{"formula": "two-layer SnSSe on HfSe₂ heterostructure in the AbC AcB stacking, with S-Sn-Se sequence from the bottom in the top layer", "case": "stacking written from the bottom layer up, anion sites capitalized, lattice mismatch fully accommodated by strain", "xc": "optB86b-vdW", "remark": "not checked against measurements; rough, as the gap is nearly or fully closed", "potential step (top vacuum minus bottom vacuum) [mV]": 311.6, "interlayer shear mode (SM) frequency for rigid layers [cm-1]": 15.5, "out-of-plane rigid-layer mode frequency [cm-1]": 29.0}
{"formula": "supported 3-atom Zn cluster on adsorbate-free C54-TiSi₂(001)", "case": "energetically lowest form found, including reactive binding to the surface", "xc": "RPBE", "remark": "the same calculation in r2SCAN+rVV10 missed its lab check; may include a change of the surface itself; it reacts with the surface, and a lower structure may well be missing; the thin slab distorts; the surface is metastable, as it has a lower form", "energy released per atom when isolated adatoms aggregate into the cluster (positive if exothermic) [eV]": -0.16}
{"formula": "vitreous Hf₂Si₂O₅N₂", "case": "reaction Si-N + HBr → Si-Br + H-N of one molecule with one Si-N bond, at one 1.75 Å bond picked for a low transition state and as typical, with the attacked Si bonded to 2 O and 2 N, and the leaving N to 3 Si at angles of 110° and 120° to the bond", "xc": "r²SCAN+rVV10", "remark": "barely checked against measurements; a learned potential made the glass; other bonds change too; probably about 0.2 eV too low, to judge by coupled cluster on molecules; the search is unsure in glasses with a metal; the attacked bond doesn't fully break; a higher saddle may lie on the way", "TS energy (relative to the isolated molecule and bare glass) [eV]": 1.78}
{"formula": "a free-standing (100) film of 8 cation layers cut from tetragonal (P42/nmc) Hf0.5Zr0.5O2", "case": "indexed on a 3.6 × 3.6 × 5.2 Å cell, Hf and Zr in alternate planes, with 1 × (3 O replaced by 2 N) on each face per 37 Å² cell", "xc": "r²SCAN+rVV10", "remark": "not checked against measurements; it may have no barrier to the lower form; only metastable", "d_1,2 (cation layers numbered from the higher-E_vac surface) [Å]": 1.659, "d_2,3 (cation layers numbered from the higher-E_vac surface) [Å]": 1.697, "d_3,4 (cation layers numbered from the higher-E_vac surface) [Å]": 1.841, "d_4,5 (cation layers numbered from the higher-E_vac surface) [Å]": 1.814, "d_5,6 (cation layers numbered from the higher-E_vac surface) [Å]": 1.775, "d_6,7 (cation layers numbered from the higher-E_vac surface) [Å]": 1.934}